Simulation summary

* Ag2 Pd1 Se1 [Cmcm], -0.75% biaxial strain in the (001) plane: PBEsol average DOS within approximately ±0.2 eV of the Fermi level 0.144 states/eV per atom, strain-induced change in total energy 0.812 meV per atom, avg. in-plane stress (+ = tension) -0.994 GPa
* ordered Sr2Zn0.5Cd0.5Si2OS6 [P-4]: HSE06 calculated energy band gap 4.4 eV
* Ag2 Mo1 Pt4 Ti1 [P-4m2]: PBEsol cell volume per atom 15 Å³ per atom
* ZrAl3-type Pd3In, -1% biaxial strain in the (001) plane: r2SCAN strain-induced change in total energy 1.258 meV per atom, avg. in-plane stress (+ = tension) -1.230 GPa